{"formula": "LaPdAuSn2(010) surface", "sg": "P2_1/m, monoclinic", "case": "9.2 Å thin film", "xc": "DFT-PBEsol", "specific surface energy [J/m2]": 1.02}
{"formula": "RhPd8(100) surface", "sg": "I4/mmm, tetragonal", "case": "8.2 Å thin film", "xc": "DFT-HSE06", "remark": "doubtful: it includes the strain energy of another functional's geometry", "specific surface energy [J/m2]": 1.63}
{"formula": "TaNb5W2(100) surface", "sg": "I4/mmm, tetragonal", "case": "4.6 Å thin film", "xc": "DFT-r2SCAN", "specific surface energy [J/m2]": 2.60}
{"formula": "Mg4Co(001) surface", "sg": "C2/c, monoclinic", "case": "7.8 Å thin film", "xc": "MACE-MPA-0 (machine-learned potential)", "specific surface energy [J/m2]": 0.68}